{"compound": "cubic YRh3C (111) surface", "space_group": "Pm-3m", "system": "top layer C, then YRh3 and, on the other side, top layer YRh3, then C", "method": "r²SCAN", "averaged surface energy E_surf [J/m²]": 1.95, "half the trace of the mean surface stress tensor (tensile positive) [N/m]": 2.2}
{"compound": "SrTiO3", "space_group": "P4mm", "system": "Ti vacancy", "method": "r2SCAN with HSE06 band edges", "remark": "further charges may be stable; By its imaginary polar vibration the perfect crystal would distort at 0 K, and these numbers are for the undistorted form", "E(+2/+1) - E_VBM [eV]": 0.83, "E_CBM - E(+2/+1) [eV]": 2.53, "E(+1/−4) - E_VBM [eV]": 1.01, "E_CBM - E(+1/−4) [eV]": 2.35}
{"compound": "rock-salt PbSe", "space_group": "Fm-3m", "system": "(111) surface, ending in half a plane of Pb over Se, from the bulk band edges", "method": "r2SCAN+rVV10", "valence band maximum below the vacuum level [eV]": 3.99}
{"compound": "quartz (SiO2)", "space_group": "P3221", "system": "Cu–N complex (Cu_i–N_O)", "method": "HSE", "binding energy (positive if bound) for p-type limit, EF = Ev [eV]": -0.52, "binding energy (positive if bound) for EF = Ev + Eg/2 [eV]": 2.32, "binding energy (positive if bound) for neutral defects [eV]": 5.04}